Simulation summary

We ran PET-MAD-S 1.6 (machine-learned potential) on InHg2AgSeS3 (Cm) and found that its transverse speed of sound in a polycrystal is 1.408 km/s and its elastic Debye temperature is 159.5 K.
When Ga4Mn3 (R-3m) is calculated with PBEsol, the transverse speed of sound in a polycrystal is 2.558 km/s and the elastic Debye temperature is 354.6 K.
When Pb4Sr4SiGe3 (Pm) is calculated with MACE-MPA-0 (machine-learned potential), the transverse speed of sound in a polycrystal is 1.270 km/s and the elastic Debye temperature is 137.8 K.
When In3Ga4P2As5 (Cm) is calculated with MACE-MPA-0 (machine-learned potential), the transverse speed of sound in a polycrystal is 2.369 km/s and the elastic Debye temperature is 268.2 K.
We ran PBEsol on Ag3Co4Ir (P3m1) and found that its transverse speed of sound in a polycrystal is 2.347 km/s and its elastic Debye temperature is 331.1 K.
We ran PET-OMAD-S (machine-learned potential) on Zr2Ta4Mo2SiGe3 (C2) and found that its transverse speed of sound in a polycrystal is 2.853 km/s and its elastic Debye temperature is 370.9 K.
We ran MACE-MPA-0 (machine-learned potential) on Rh3RuLa2Si2P2 (C2) and found that its transverse speed of sound in a polycrystal is 2.916 km/s and its elastic Debye temperature is 374.2 K.
When CrVTa8C8 (P4/m) is calculated with PET-OMat-S (machine-learned potential), the transverse speed of sound in a polycrystal is 3.330 km/s and the elastic Debye temperature is 483.3 K.
When Hg3CdSSe3 (Amm2) is calculated with Stillinger-Weber (force field), the transverse speed of sound in a polycrystal is 1.758 km/s and the elastic Debye temperature is 194.7 K.
When YFe4As2 (P42/mnm) is calculated with PBEsol, the transverse speed of sound in a polycrystal is 3.189 km/s and the elastic Debye temperature is 446.9 K.
When CuScSeS (Cm) is calculated with MACE-MPA-0 (machine-learned potential), the transverse speed of sound in a polycrystal is 2.642 km/s and the elastic Debye temperature is 325.4 K.
We ran PBEsol on YS2 (C2/m) and found that its transverse speed of sound in a polycrystal is 2.816 km/s and its elastic Debye temperature is 334.6 K.